Computed values

IrB(100) slab [#63], 10.1 Å thick film by TASK => electronic density of states near the Fermi level (within about 0.2 eV) 0.232 states/eV per atom
Ag3Cu4 [#1], neutral vacancy on the silver sublattice (next to 5 Ag and 7 Cu), supercell of 35 atoms by PBEsol => electronic density of states near the Fermi level (within about 0.4 eV) 0.299 states/eV per atom
Ba2InGaO5 [Cm] by HSE06 => hole effective mass (harmonic mean over directions) 2.865 m0, alloy formation enthalpy from the C2/m parent compounds Ba2In2O5 and Ba2Ga2O5 16.68 meV/atom
CrAs2 [#34], neutral vacancy on the chromium sublattice, supercell of 36 atoms by SCAN+rVV10 (remark: doubtful: the moment doesn't fit the electron count, so bands are partly filled on this k-mesh) => net spin magnetisation per cell 2.149 μB, largest atomic spin magnetic moment 2.788 μB
RhNiP [#129] by PBEsol => electronic density of states near the Fermi level (within about 0.2 eV) 0.136 states/eV per atom
Zr2Al3(100) slab [#43], 11.9 Å thick film by PBEsol => work function φ 3.88 eV
BaLa3Sr4Zn2 [#38] by SevenNet-l3i5 (machine-learned potential) => bulk modulus K 19 GPa
Sc8BiSb3S4 [Fmm2] by r2SCAN => enthalpy of formation -1.52 eV atom⁻¹
KLaSiS4 [#4], calcium on the potassium site, 1 of 4 replaced by PBEsol => ΔE_sub 0.48 eV
L12 Pt3Ag, gallium on the platinum site, 3.7% Ga-doped by r2SCAN => lattice parameter a 3.966 Å, average nearest-neighbor distance at the 12-coordinate dopant site 2.782 Å, ΔV_atom/V_atom -0.169 %
Hf2TaNbN2 [#99] by MACE-MPA-0 (machine-learned potential) => alloy formation enthalpy from the P4/nmm parent compounds HfNbN and HfTaN 2.932 meV/atom
Au2AgIn2Sn [P-4m2], neutral In-on-Ag antisite, 24-atom cell by HSE06 (remark: doubtful) => electronic density of states near the Fermi level (within about 0.4 eV) 0.285 states/eV per atom
Cs2ThI6 [#164], bromine on the iodine site, 1 of 18 replaced by HSE06 => lattice parameter a 8.602 Å, lattice constant c 7.164 Å, average distance from the dopant atom to the nearest neighboring atom 2.803 Å, ΔV_atom/V_atom -0.471 %
Ni4AgAl5 [#123] by HSE12s => electronic density of states near the Fermi level (within about 0.4 eV) 0.254 states/eV per atom
RbKGa2H2 [#8] by r2SCAN => volume 23.0 Å³ per atom
Ta10Nb3(010) slab [#2], 5.4 Å thick film by HSE06 => work function φ 3.81 eV